Computed values

Task: estimate the BEEF-vdW result for Co3PdNi4 (No. 12) (P = 10 GPa).
Answer: density of states within about 0.2 eV of the Fermi level 1.046 states/eV per atom, spin polarisation near the Fermi level -72.32 % and largest spin moment on one atom 1.703 μB

Q: What does HSE06 give for Zr5WZn2 (No. 139) ((110) in-plane biaxial strain of -1%)?
A: The density of states within about 0.2 eV of the Fermi level is 0.878 states/eV per atom.

Q: What does rVV10 give for Ti2SiPTe2 (P-4m2)?
A: The density of states within about 0.2 eV of the Fermi level is 0.355 states/eV per atom.

Q: What does r2SCAN give for Au6InSb (No. 25) (+1.5% uniaxial deformation along [100]) (remark: doubtful: the k-mesh, or the interpolation on it, may be too coarse)?
A: The density of states within about 0.2 eV of the Fermi level is 0.284 states/eV per atom.

Task: estimate the LAK result for Hf3Ir (No. 223).
Answer: density of states within about 0.2 eV of the Fermi level 1.086 states/eV per atom

Task: estimate the LDA result for MoTaS2Se2 (No. 187).
Answer: density of states within about 0.2 eV of the Fermi level 0.475 states/eV per atom

Q: What does r2SCAN give for CdSe (Fm-3m) (remark: doubtful: the average over energy may be far from the value at the Fermi level itself, and can even change the other way)?
A: The density of states within about 0.2 eV of the Fermi level is 0.174 states/eV per atom.

Q: What does PBEsol give for Ti3C (No. 63)?
A: The density of states within about 0.2 eV of the Fermi level is 0.910 states/eV per atom.